Simulation summary

[DFT-r2SCAN] Pd5Tl (C2/m): ΔEf = -0.1 eV per atom
[DFT-r2SCAN] Fe6SnGe (P-6m2): ΔEf = 0.0 eV per atom
[DFT-r2SCAN] orthorhombic CaCd(AsO4)(OH) (P212121, No. 19): ΔEf = -1.9 eV per atom
[DFT-r2SCAN] Zn4PtO5 (P42/mmc): ΔEf = -1.4 eV per atom
[DFT-r2SCAN] triclinic lithium zinc indium sulfide (LiZn3InS5) (P1, No. 1): ΔEf = -1.0 eV per atom
[DFT-r2SCAN] trigonal ordered Cs1.5Na0.5WS4 (P-3m1, No. 164): ΔEf = -1.2 eV per atom
[DFT-r2SCAN] cubic silver aluminum oxide (Ag3AlO4) (P-43n, No. 218): ΔEf = -1.0 eV per atom
[DFT-r2SCAN] AgF3 (C2/c): ΔEf = -1.2 eV per atom
[DFT-r2SCAN] rhombohedral potassium molybdenum sulfide (K2Mo3S4) (R-3, No. 148): ΔEf = -1.0 eV per atom
[DFT-r2SCAN] hexagonal titanium rhenium nitride (TiRe3N2) (P63/mmc, No. 194): ΔEf = -0.7 eV per atom
[DFT-r2SCAN] hexagonal cobalt molybdenum nitride (CoMoN2) (P63/mmc, No. 194): ΔEf = -0.3 eV per atom
[r2SCAN+rVV10] rhombohedral yttrium orthoborate (R-3c, No. 167): ΔEf = -3.4 eV per atom